[LDA on PBEsol geometries] RuAl (space group Pm-3m), randomly placed Ni atoms on Ru sites, 2.8 per 100 lattice sites, or 6% of the Ru sites: g(EF), electronic density of states per atom at the Fermi level = 0.76 states/(eV atom)